Computed values

Formula, System, Functional, Remark, "Fluorine binding energy relative to the interstitial 8.4 Å inside Si0.75Ge0.25, with the Fermi level at the valence band maximum of Si0.75Ge0.25 (positive if bound) [eV]", "Binding energy (positive if bound) relative to interstitial F 8.4 Å into the Si0.75Ge0.25, Fermi level at mid-gap of Si0.75Ge0.25 [eV]"
regular Si-Si bond with added F near the interface of SiO2 on Si0.75Ge0.25(001) strained to Si, "1.6 Å deep in Si0.75Ge0.25, measured from interface 1", HSE06, one site in one model; not checked against measurements, 1.16, 1.16